Simulation summary

- β-Si3N4 in P63/m, Mn on Si's site, net spin 3 μB at charge 0 and 4 μB at charge -1: HISS (remark: such values missed their lab check) 0 K emission peak width (FWHM) for capture of a CBM electron by the 0 charge state 0.66 eV, emission linewidth at 0 K for hole capture by the -1 charge state 0.58 eV
- layered hexagonal Al0.75Sc0.25N (layers constrained to be planar) co-doped with 4.17% Be on the cation sublattice and 4.17% O on the anion sublattice, σ = 0, single SQS configuration, Al34Sc12Be2N46O2: r²SCAN+rVV10 effective number of nearest neighbors of N 4.5, mean bond distance of N to its bonded neighbours 1.982 angstrom, effective number of nearest neighbors of O 3.5, mean bond distance of O to its bonded neighbours 1.959 angstrom
- Rh(211): cyclo[C(CHC)CCHCHCH]* → cyclo[C(CHC)CCCHCH]* + H*: harmonic transition-state theory on r²SCAN+rVV10//rev-vdW-DF2 (remark: the same calculation in rev-vdW-DF2 missed its lab check on barriers; the slab's lower magnetic state isn't used) log10 of the forward rate coefficient in s⁻¹ at 200 °C 6.8, log10 of the forward rate coefficient in s⁻¹ at 300 °C 7.9, log10 of the forward rate coefficient in s⁻¹ at 400 °C 8.7, common logarithm of the rate constant of the back reaction in s⁻¹ per site, at 300 °C and unit coverages 7.6
- one Na atom on free-standing monolayer 1H-WS2 with one S vacancy in the upper face: r²SCAN+rVV10 (remark: not checked against measurements) penetration barrier from above, relative to the landing site 8.64 eV, Ea for penetration of the sheet from below, from the landing site 8.28 eV
- reaction Mo(PhEt)2* → Mo(PhEt)* + PhEt* on Mo(110), PhEt: ethylbenzene: harmonic transition-state theory on RPBE//rev-vdW-DF2 (remark: the path may rise further; only an estimate, as no saddle converged) common logarithm of the rate constant of the back reaction in s⁻¹ per site, at 300 °C and unit coverages -20.1, log10 of the reactive sticking coefficient at 300 °C -16.8
- 4H-SiC, Mg dopant on a Si site (Mg_{Si}), 4H polytype, charge -1, spin 1/2, on the quasi-cubic site of Si, about Cs symmetry, nucleus: Mg with 4 C at 2.06 to 2.18 Å, part of the defect, 2.18 Å from the atom with the most spin: r²SCAN on HSE06 geometries ²⁵Mg nuclear quadrupole coupling constant 14.4 MHz, N↑ − N↓ in the atom's Voronoi cell 0.047 electrons
- a single Os adatom on Os(0001): RPBE (remark: the same calculation in r2SCAN+rVV10 missed its lab check on barriers) activation energy for adatom hopping along the easiest direction 0.761 eV
- gas-phase dissociative ionization e⁻ + SiMe3(dmp) → SiMe2(dmp)⁺ + CH3 + 2 e⁻, dmp: 3-dimethylaminopropyl: r²SCAN-D4//ωB97X-D3(BJ) (remark: not checked against measurements) thermochemical reaction threshold ΔE(0 K) 7.35 eV
- bare Cu(111) slab, reaction HfCp(NMe2)3 → Hf(C5H5)(NMe2)2* + NMe2* (HfCp(NMe2)3 = (cyclopentadienyl)tris(dimethylamido)hafnium) at a full inhibitor layer of iodoethane (bound by EtI → C2H5* + I*; 2.7 per nm²), 1.48 nm² supercell: r²SCAN+rVV10 (remark: not checked against measurements; a structure isn't fully relaxed; from a constrained structure, not a true saddle; the inhibitors move aside, over an unknown barrier) ETS relative to the separated reactants 1.10 eV, activation barrier from the adsorbed state 1.92 eV, change in transition-state energy on inhibition, inhibited minus uninhibited, most favourable site on each surface 1.87 eV
- amorphous In-Ga oxide (In:Ga = 1:5), O atom (bonded to 1 In and 2 Ga; 3.36 Å from the defect) at interstitial H (charge -1; as H on metal; nearest metals Ga at 1.5 Å, Ga at 2.8 Å, Ga at 3.1 Å, Ga at 3.3 Å and In at 3.4 Å): HSE06 on r²SCAN geometries (remark: such values missed their lab check; a learned potential made the glass; usually not the lowest form at this charge) ¹⁷O C_Q 5.82 MHz
- aqueous-phase [TiF2(OH)2(H2O)2], distorted octahedral, S = 0: B3LYP-D4/C-PCM with no outer waters d(O–H) of the most positively charged hydrogen 0.971 angstrom, zero-point vibrational energy (ZPVE) 202.5 kJ/mol, Ti coordination number 6
- amorphous InGaZnO4 (cooled at 270 K/ps), In atom (bonded to 5 O; to 4 O without the defect; 2.63 Å from the defect) at interstitial H (charge -1; as a hydroxyl; nearest metals Zn at 2.2 Å, Zn at 2.3 Å, In at 2.5 Å, In at 2.6 Å and In at 2.7 Å): r²SCAN (remark: not checked against measurements; a learned potential made the glass; metals trap two of the electrons, and in HSE06 such forms are almost never as stable as charge +1; includes a lasting rearrangement of the glass; without the cell's charged background, about 0.2 eV higher per unit of positive charge; with the core hole its sign may differ) initial-state contribution to the In 1s binding energy shift from the average over In atoms in the defect-free film -0.16 eV, initial-state ΔBE(In 1s) vs. the same atom without the defect -0.29 eV